{"formula": "Fm-3m Al(100) on Fdd2 TiP2S6(100)", "xc": "r²SCAN+rVV10 with HSE06 band edges", "remark": "this method failed a lab check: a barrier's change between two metals on one substrate", "electron barrier [eV]": 0.517, "hole barrier [eV]": 1.81}
{"formula": "amorphous SiO2–HfO2 dielectric stack incorporating a layer of Ra–Zr–O with cation fractions of 75% Ra and 25% Zr", "xc": "DFT-r2SCAN", "remark": "a learned potential made the glass", "threshold shift [V]": -0.770, "added thickness [Å]": 3.45, "energy per cation from its crystalline oxide [eV]": -0.971}
{"formula": "molybdenum/silicon (001) stack", "xc": "r²SCAN with HSE06 band edges", "electron barrier [eV]": 0.436, "hole barrier [eV]": 0.683, "observed": "Mo on Si: Schottky barrier for electrons = 0.68 eV (300 K), Schottky barrier for holes = 0.42 eV (300 K)"}
{"formula": "film of Y3TaO7 (100) on yttrium orthoaluminate (100)", "xc": "r²SCAN+rVV10", "work of separation [J/m²]": 1.81, "shortest distance across [Å]": 1.91, "interface dipole [eV]": -1.88}
{"formula": "orthorhombic ScTi2N2", "sg": "Immm, No. 71", "xc": "DFT-r2SCAN", "shear modulus [GPa]": 133, "Young's modulus [GPa]": 321}
{"formula": "film of ZrMo2 (100) on thorium mononitride (100)", "xc": "r²SCAN+rVV10", "work of separation [J/m²]": 3.13, "shortest distance across [Å]": 2.16, "contact potential [eV]": 1.30}
{"formula": "lead (111) on a Si-terminated X1 oxyorthosilicate-structured lanthanum oxyorthosilicate (010) substrate", "xc": "r²SCAN+rVV10", "spacing [Å]": 2.48}
{"formula": "film of Bi2TeO6 (010) on Rb2PtS2 (001)", "xc": "r²SCAN+rVV10", "work of separation [J/m²]": 0.669, "shortest distance across [Å]": 2.82, "interface dipole [eV]": 2.71}
{"formula": "sodium phosphide (10-11) on a potassium peroxide (110) substrate", "xc": "r²SCAN+rVV10 with HSE06 band edges", "valence offset (film less substrate) [eV]": 1.77, "conduction offset (film less substrate) [eV]": -1.31}
{"formula": "molybdenum disulfide/platinum disulfide bilayer", "xc": "HSE06 with r²SCAN's spin-orbit shift", "calculated lower sheet's gap [eV]": 2.62, "calculated upper sheet's gap [eV]": 2.07}
{"formula": "ML zirconium nitride chloride supported on zirconium (0001)", "xc": "r²SCAN+rVV10 with HSE06 band edges", "remark": "the sheet didn't stay whole; this method failed a lab check: a barrier's change between two contacts, against spectra", "electron barrier [eV]": -0.303, "hole barrier [eV]": 3.18}
{"formula": "tetragonal Cu3FeS4(112)", "sg": "I-42m, No. 121", "xc": "DFT-r2SCAN", "surface energy [J/m2]": 0.56}
{"formula": "interface of AlPSb (31.25% Sb) with AlAs0.25P0.4375Sb0.3125, pseudomorphic on GaAs(001)", "xc": "HSE06 + spin-orbit coupling", "electron barrier from the first layer into the second [eV]": 0.0408, "hole barrier from the first layer into the second [eV]": -0.0948, "calculated first layer's gap [eV]": 1.42, "calculated second layer's gap [eV]": 1.37}
{"formula": "Ag with C in solid solution (900 K)", "xc": "DFT-r2SCAN", "free energy of segregation to grain boundaries [eV]": -0.119, "segregation energy at the deepest site [eV]": -0.491, "volume added per dissolved atom [Å³]": 10.6}
{"formula": "tetragonal barium yttrium tantalate", "sg": "I4/m, No. 87", "xc": "DFT-r2SCAN", "density [g/cm³]": 7.05, "energy above competing phases [meV/atom]": -85, "cohesive energy [eV/atom]": 6.80}
{"formula": "FeTc on an alumina substrate", "xc": "DFT-r2SCAN", "remark": "a learned potential made the glass", "work function of the parted electrode [eV]": 4.29, "unrelaxed work of separation [J/m²]": 1.99}
{"formula": "film of cubic carbon (111) on magnesium fluoride (110)", "xc": "r²SCAN+rVV10", "work of separation [J/m²]": 0.285, "shortest distance across [Å]": 2.61, "interface dipole [eV]": -1.10}
{"formula": "film of tellurium trioxide (01-12) on rubidium tetrafluoroaluminate (001)", "xc": "r²SCAN+rVV10", "work of separation [J/m²]": 0.207, "shortest distance across [Å]": 3.13, "interface dipole [eV]": 1.88}
{"formula": "Cmcm YGe3(010) on R-3m PtTe(0001), fit 2", "xc": "r²SCAN+rVV10", "work of separation [J/m²]": 1.56, "shortest distance across [Å]": 2.96, "contact potential [eV]": -2.20}
{"formula": "In(101) on Ta2O5(111) (B-type pentoxide structure)", "xc": "r²SCAN+rVV10 with HSE06 band edges", "electron barrier [eV]": 0.741}
{"formula": "film of nickel monosilicide (001) on red lead (100)", "xc": "r²SCAN+rVV10", "shortest distance across [Å]": 1.61, "interface dipole [eV]": -0.215}
{"formula": "film of yttrium orthosilicate (20-1) on titanium disulfide (0001)", "xc": "r²SCAN+rVV10", "work of separation [J/m²]": 0.401, "shortest distance across [Å]": 1.63, "interface dipole [eV]": -1.27}
{"formula": "film of rhodium (110) on tetragonal molybdenum dioxide (101), fit 3", "xc": "r²SCAN+rVV10", "work of separation [J/m²]": 3.18, "shortest distance across [Å]": 1.96}
{"formula": "film of titanium carbide (100) on silver thioarsenite (11-20)", "xc": "r²SCAN+rVV10", "shortest distance across [Å]": 2.20, "interface dipole [eV]": -0.715}